{"formula": "manganese monogermanide", "sg": "P6/mmm, #191", "case": "(10-10) surface, 11.6 Å thick", "xc": "r2SCAN", "net magnetic moment μ [μB/atom]": 1.30}
{"formula": "AgCoCl3", "sg": "Cmc21, #36", "xc": "PBEsol", "remark": "not the ground state", "net magnetic moment μ [μB/atom]": 0.60}
{"formula": "Sc5MnCu4", "sg": "P4/mmm, #123", "case": "(110) surface, 4.5 Å thick", "xc": "PBEsol", "remark": "doubtful", "net magnetic moment μ [μB/atom]": 0.20}
{"formula": "Fe5Sn3", "sg": "Cmmm, #65", "xc": "BEEF-vdW", "net magnetic moment μ [μB/atom]": 1.20}
{"formula": "Mn2GeSe4", "sg": "I-42m", "case": "(101) surface, 10.1 Å film", "xc": "HSE06", "remark": "not the ground state", "net magnetic moment μ [μB/atom]": 1.43}
{"formula": "Co", "sg": "P6/mmm", "case": "(0001) surface, 4.0 Å film", "xc": "PBEsol", "net magnetic moment μ [μB/atom]": 1.75}
{"formula": "AuCu3-type TmIn3", "case": "(111) surface, 5.3 Å thick", "xc": "LDA", "net magnetic moment μ [μB/atom]": 0.36}
{"formula": "Ir5Co4", "sg": "I4/mmm, #139", "case": "(100) surface, 7.8 Å thick", "xc": "r2SCAN+rVV10", "remark": "not the ground state", "net magnetic moment μ [μB/atom]": 1.09}
{"formula": "Pt4Ni", "sg": "I4/m, #87", "case": "(110) surface, 12.9 Å thick", "xc": "r2SCAN", "net magnetic moment μ [μB/atom]": 0.48}
{"formula": "HfMn4As2", "sg": "P42/mnm", "xc": "r2SCAN", "remark": "doubtful", "net magnetic moment μ [μB/atom]": 0.89}
{"formula": "SmRh", "sg": "Pm-3m, #221", "xc": "HSE06", "net magnetic moment μ [μB/atom]": 2.94}
{"formula": "CuAu-I-type MnNi", "xc": "PBEsol", "net magnetic moment μ [μB/atom]": 2.15}